First-principles data

HSE06 ΔSCF run on amorphous SiO2 on β-Ga2O3(010), Ga atom (bonded to 6 O at 1.93 to 2.18 Å; 5.4 Å into the β-Ga2O3 from the interface) in a stack (remark: atoms' shifts narrowly missed their lab check; one small model of the interface) finished: Ga 2p binding energy shift with respect to the average peak position within the β-Ga2O3 = 0.12 eV
PBE0-D3(BJ)//ωB97X-D3(BJ) run on the reactant complex of the gas-phase reaction MoOF4 + SiH3OSiOSiH3 → MoO(SiF(OSiH3)2)F3, singlet; second reactant: a molecular model of a twofold Si, which is a silylene; surface modeled: silica (remark: not checked against measurements) finished: H − H(separated reactants) at 298 K = -44.3 kJ/mol
RPBE ΔSCF on r2SCAN+rVV10 geometries run on Mo(110), with half a layer of O in threefold hollows (2×1), S atom (bonded to H and C, and to Mo of the surface; donating an H bond to O) of intact adsorbed MeSH, coverage 0.89 per nm² (remark: its lab check passed, but had no case like this; at best metastable, as a reacted form is lower) finished: E_B(S 2p3/2) (E_F = 0, calibrated to one experimental line) = 163.79 eV
RPBE//r2SCAN+rVV10 run on initially bare monoclinic ZrO2(-111), after adsorbing 1.5 HBr per nm², 1.33 nm² cell finished: modification-induced vacuum level shift, measured against the potential deep inside the slab = 0.34 eV
r2SCAN on rescaled PBEsol geometries run on Pt (space group Fm-3m), free-standing 0.74 nm diameter [110] nanowire, 8 atoms per repeat, in a competing spin state with moments of up to 0.46 μB that sum to 2.26 μB (remark: not checked against measurements; functionals differ widely on its moments; another spin state competes) finished: ballistic conductance per unit cross-sectional area along the wire at 300 K = 1.35 ×10¹⁵ S/m²
PBE0-D3(BJ)/SMD//B3LYP-D4 run on the aqueous cleavage of the Si-F bond of Si(SiH3)3-F (a cluster model of silicon after a halogen's etch) by water (helped by NH3), 3 further explicit waters, etchant at 1 mol/L, associative path (remark: this method missed its lab check; the change with temperature is unreliable) finished: log₁₀(k_TST/s⁻¹) per bond (80 °C, [etchant] = 1 M) = 6.0
transition-state theory on optB88-vdW//r2SCAN+rVV10 run on methylated a-SiO2 slab modeling SiOCH, bearing 2.8 Si-CH3 groups and 1.4 OH groups per nm², reaction Ru(tmm)(CO)3 → Ru(tmm)(CO)2* + CO (Ru(tmm)(CO)3 = tricarbonyl(trimethylenemethane)ruthenium), 1.45 nm² cell, gas at 10 Pa (remark: r2SCAN+rVV10 missed its lab check on sticking probabilities; one patch of a glass that a learned potential made; the slab may have a lower form; with estimated vibrations) finished: log10(r_net / s⁻¹) per site at 150 °C, competing reactions neglected = -12.6, log10(r_net / s⁻¹) per site at 250 °C, competing reactions neglected = -10.3, log10(r_net / s⁻¹) per site at 350 °C, competing reactions neglected = -8.7, log10(r_net / s⁻¹) per site at 450 °C, competing reactions neglected = -7.6
DFT (r2SCAN) run on CuAu-type In0.5Ga0.5As, In on the As site, In and Ga in alternate (001) planes (the real alloy is mostly random), charge 0 finished: Bader effective charge of an individual In atom at a distance of 0.0 Å from the defect center = 0.04 e, avg. Bader charge (2 Ga sites, 2.5 Å from defect center) = 0.45 e, avg. Bader charge (2 In sites, 2.9 Å from defect center) = 0.53 e, avg. Bader charge (6 As sites, 3.9 Å from defect center) = -0.69 e, avg. Bader charge (2 As sites, 4.3 Å from defect center) = -0.68 e, avg. Bader charge (2 In sites, 4.5 Å from defect center) = 0.71 e
r2SCAN-D4//ωB97X-D3(BJ) run on the gas-phase dissociative ionization e⁻ + CrO2Cl2 → CrO2Cl⁺ + Cl + 2 e⁻ (remark: not checked against measurements) finished: thermochemical threshold at 0 K = 13.75 eV
PBE0-D3(BJ)//ωB97X-D3(BJ) run on reaction TiCl3(OCH2CF3)(g) → TiCl2(OCH2CF3)(g) + Cl(g) (remark: not checked against measurements) finished: ΔE_diss(0 K) = 3.89 eV
HSE06 on r2SCAN+rVV10 geometries run on La–Ge co-doped polar o-phase Hf0.5Zr0.5O2 (Pca2_1) with La on 12.5% and Ge on 6.25% of cation sites, compensated by vacancies on 3.12% of O sites, stress-free, one quasi-random Hf13Zr13La4Ge2O62 cell, lowest unconstrained path found for polarization reversal in 32 formula units finished: computed band gap (at the transition state) = 5.07 eV
rev-vdW-DF2//r2SCAN+rVV10 run on amorphous HfO2 surface bearing 6.7 OH groups per nm², reaction O-H* + HfCp(NMe2)3 → O-Hf(C5H5)(NMe2)2* + HNMe2 (HfCp(NMe2)3 = (cyclopentadienyl)tris(dimethylamido)hafnium) at a full inhibitor layer of hexanethiol (bound by HexSH + OH* → C6H13S* + H2O; 4.2 per nm²), less one molecule per cell,, 1.19 nm² cell (remark: not checked against measurements; a surface atom is drawn up, over an unknown barrier; an unconfirmed saddle; one patch of a glass that a learned potential made) finished: apparent activation energy relative to the separated reactants = 1.08 eV, E_TS − E_IS, with the adsorbed state as initial state (IS) = 1.92 eV, increase in TS energy caused by the inhibitor, relative to the uninhibited surface, each at its best site = 2.49 eV